Calculated properties

| Formula | System | Theory | Remark | Result |
|---|---|---|---|---|
| methylated silica glass (SiCOH) with equal numbers of methyl groups and Si atoms (simulation cell Si22C22O33H66) | reaction Si-CH3 + HCl → Si-Cl + CH4 of one molecule with one Si-CH3 bond, at one 1.84 Å bond picked as typical, with the attacked Si bonded to 3 O and 1 C, and the leaving C to 3 H and 1 Si at angles of 110°, 111° and 112° to the bond | PBE0-D3(BJ) on r2SCAN+rVV10 geometries | the glass is a bond-switching model | theoretical electronic gap of the cell at k = 0 before the gas molecule enters 7.65 eV; theoretical HOMO–LUMO gap of the reactant-complex cell at Γ 7.71 eV; theoretical Γ-point band gap of the cell at the transition state 6.28 eV; theoretical E_g(Γ) of the product cell 7.63 eV |
| amorphous phase of In-Ga-Zn-O with 4:2:3 cation stoichiometry | O atom (bonded to 3 In at 2.05 to 2.11 Å), defect-free, quenched sample 2 | r2SCAN with semicore states | such values missed their lab check; a learned potential made the glass | ¹⁷O QCC (C_Q) 5.76 MHz |
| gaseous YHEt2⁻ | doublet, rearranged, anion of: diethylhydridoyttrium | ωB97X-D3(BJ) | - | zero-point energy E_ZP 3.504 eV |
| Σ43 (335)[1-10] symmetric tilt grain boundary in rock-salt TiN | - | DFT (r2SCAN) | - | shortest nitrogen-nitrogen distance 2.29 Å; shortest N–Ti interatomic distance 1.96 Å; shortest titanium-titanium distance 2.56 Å |
| the aqueous equilibrium [NbO(OH)4(H2O)]⁻ + H3PO4 ⇌ [NbO(HPO4)(OH)2(H2O)]⁻ + 2 H2O | ligand, in any protonation state: phosphate | ωB97M-V/C-PCM//B3LYP-D4 with no outer waters | not checked against measurements, and ωB97M-V/SMD's mean absolute error on binding constants is 8.1 log units | log K_eq at 25 °C 14.6 |
| the gas-phase reaction IrH(PF3)4 → Ir(PF3)4 + H | - | PBE0-D3(BJ) | - | Ir-H bond distance to the departing ligand in the reactant complex 1.625 Å; total Mayer-Wiberg bond order to the leaving ligand 0.52; reciprocal of the compliance constant of the bond that breaks 266 N/m; sum of Bader atomic charges over the leaving ligand in the reactant -0.13 e; bond snapping energy (electronic, unrelaxed fragments) 364 kJ mol⁻¹ |
| free-standing Hf0.5Zr0.5O2 slab (parent phase: non-polar orthorhombic Pbcn, orientation: (001), cation layers: 4) | indexed on a 5.0 × 5.7 × 5.2 Å cell, Hf and Zr in alternate planes, bare | r2SCAN+rVV10 | not checked against measurements | mean cation–anion bond length in cation layer 1 (numbered from the surface, average of the two faces) 2.023 Å; mean cation–anion bond length in cation layer 2 (numbered from the surface, average of the two faces) 2.085 Å |
| amorphous phase of In-Ga-Zn-O with 5:1:6 cation stoichiometry | O atom (neighbours Ga at 1.87 Å (which has 4 O), Zn at 2.06 Å (4 O), In at 2.16 Å (6 O), In at 2.26 Å (5 O)), defect-free, quenched sample 2 | LAK ΔSCF on r2SCAN geometries | not checked against measurements; a learned potential made the glass | O 1s XPS binding energy shift vs. the mean over O atoms in the defect-free film 0.03 eV |
| polar o-HfO2 co-doped on the cation sublattice with Sc (12.5%) and Ta (12.5%) | stress-free, one quasi-random Hf24Sc4Ta4O64 cell, uniform polarization reversal through the tetragonal structure | HSE06 on r2SCAN+rVV10 geometries | the tetragonal structure is distorted | theoretical band gap E_g (at the transition state) 5.46 eV |
| the gas-phase dissociation TaMe3 → TaMe2 + CH3 | - | r2SCAN-D4//ωB97X-D3(BJ) | not checked against measurements; a ground state's spin is unsure | bond dissociation energy D_0 2.99 eV |
| the aqueous cleavage of the Si-N bond of Si(NH2)2(OH)-NHSiH3 (a cluster model of silicon nitride) by water (helped by HF) | 3 further explicit waters, etchant at 1 mol/L, associative path | LC-ωPBE-D3(BJ)/SMD//B3LYP-D4 | this method missed its lab check; probably overstates the barrier, as another protonated group would leave first; ωB97M-V's Si-N barriers are far below those from measured etch rates | largest free energy barrier at 25 °C measured from the reactants or any preceding on- or off-pathway minimum 53.6 kJ mol⁻¹; lg(k/s⁻¹) per bond from Eyring theory at 25 °C and c(etchant) = 1 mol/L 3.4 |
| ZnO (zinc oxide) | diffusion of the Si_Zn-Vac_Zn complex, path: the lowest for long-range travel within one plane, charge 0 | DFT (PBEsol) | a rival form or path lies close; not checked against measurements | minimum eigenvalue of ΔP_ij = P_ij(saddle) − ⟨P_ij(ground state)⟩, averaged over orientations, P being the elastic dipole tensor (positive for expansion) -8.0 eV; middle eigenvalue of ΔP = P_saddle − ⟨P_ground state⟩, with ⟨ ⟩ the average over orientations (positive for lattice expansion) -1.4 eV; largest principal value of the saddle-point elastic dipole tensor relative to the orientationally averaged ground-state dipole tensor (positive for lattice expansion) 1.0 eV |
| aqueous [In(C4H4O5)(H2O)3]⁺ | octahedral, singlet, ligand bound by 1 alcohol OH and 2 carboxyl O, protonated at coordinated alcohol O; ligand, in any protonation state: L-malate | ωB97M-V/SMD//B3LYP-D4 with no outer waters | - | E_HOMO -10.316 eV; LUMO energy (may be a diffuse state) 0.056 eV; solvation energy from a continuum solvent model -559.7 kJ mol⁻¹; μ about the COM 26.18 D |
| SiH4 adsorbed on α-cristobalite SiO2(101) with 4.9 × 10¹⁴ single silanols per cm² | coverage 0.61 per nm², intact | ωB97M-V//r2SCAN+rVV10 | the same calculation in r2SCAN+rVV10 missed its lab check | electronic adsorption energy ΔE_ads, exothermic negative -0.24 eV |
| GaN (gallium nitride) | N vacancy, charge +1, no free-carrier scattering, 1e20 defects/cm³, 300 K, relaxation-time approximation | r2SCAN + T-matrix and Boltzmann transport | this method missed its lab check on dopants that give free carriers; the defect's scattering is probably a little low; a lower structure may have been missed; this charge state may not be the stable one | phonon frequency at 50% cumulative lattice thermal conductivity 1.8 THz; phonon MFP at 50% thermal conductivity accumulation 920 nm |
| BuOH adsorbed on hydroxylated α-Al2O3(0001), with 15.3 bridging OH per nm² | coverage 0.73 per nm², intact | r2SCAN+rVV10 | - | slab deformation energy 0.07 eV; E_def(adsorbate) 0.04 eV; interaction energy between the distorted adsorbate and distorted surface -1.07 eV; E_c^nl contribution to E_ads -0.32 eV |